| Formula | Symmetry | Case | Method | Plasma energy from the DMFT conductivity integrated up to 0.5 eV [eV] |
|---|---|---|---|---|
| B33 HfNi | Cmcm | double counting: fixed, kelvin: 600, wavelength: 633 | r2SCAN+DMFT at 600 K with a fixed double counting, paramagnetic, from the conductivity under 0.5 eV | 4.37 |
| yttrium iridate | Fd-3m | double counting: following, kelvin: 1000, wavelength: 633 | r2SCAN+DMFT at 1000 K with no U on the anions, paramagnetic, from the conductivity under 0.5 eV | 2.18 |
| AlVO3 | R-3 | double counting: following, kelvin: 1000, wavelength: 633 | r2SCAN+DMFT at 1000 K with no U on the anions, paramagnetic, from the conductivity under 0.5 eV | 1.35 |